DFT results

r²SCAN molecular dynamics run on H-modified Si(100) (1.7 H atoms/nm² added to the clean p(2×2) buckled-dimer surface), recoil ejection of SiH from the surface, one run with SiH recoiling as a unit at an initial 9.505 eV along the outward normal, bound to the surface by 3 Si–Si bonds, its Si starting 1.38 Å below the uppermost atom, 1.18 nm² supercell at 0 K finished: magnetic moment summed over the atomic spheres of the SiH at 6.91 fs = 0.00 μ_B, magnetic moment summed over the atomic spheres of the SiH at 14.36 fs = 0.00 μ_B, magnetic moment summed over the atomic spheres of the SiH at 23.42 fs = 0.00 μ_B, magnetic moment summed over the atomic spheres of the SiH at 32.84 fs = 0.42 μ_B, magnetic moment summed over the atomic spheres of the SiH at 44.25 fs = 0.00 μ_B, magnetic moment summed over the atomic spheres of the SiH at 58.58 fs = 0.00 μ_B
PBEsol on r²SCAN+rVV10 geometries run on a shorted capacitor of polar (Pca21) ZrO2 (001) between Ti-ended TiN(111) electrodes, 10 cation planes thick, rock-salt TiN strained to fit the film, abrupt single-domain model, polarization counted from cubic fluorite (remark: not checked against measurements; a band edge is near the Fermi level in r2SCAN+rVV10, so carriers may spill into the film) finished: electric field in the film perpendicular to the interfaces (positive in the polarisation direction) = -2.4 MV/cm
r2SCAN meta-GGA run on Pt diffusion along the coincidence interface of Cu(111) with bcc Ta(110), matched at 14:10 surface cells, rotated by 10.2°, Ta strained by 3.1% and -2.7% (remark: this method missed its lab check; an idealized interface) finished: energy of substitutional Pt relative to the lowest-energy Pt configuration there = 0.00 eV, relative stability of the Pt_Cu–V_Cu pair (energy above the most stable Pt state there) = 0.48 eV
B2GP-PLYP-D3(BJ)//ωB97X-D3(BJ) run on gas-phase dissociative ionization e⁻ + Hf(NMe2)3(SMe) → Hf(NMe2)3⁺ + SMe + 2 e⁻ (remark: not checked against measurements) finished: thermochemical reaction threshold ΔE(0 K) = 9.35 eV